Computed values

r2SCAN+rVV10 gives Cd3BeTe4 (space group P-43m) an isochoric specific heat at 298 K of 0.221 J/(g K). r2SCAN gives intermetallic TiRuIrAl (space group No. 216) an isochoric specific heat at 298 K of 0.241 J/(g K).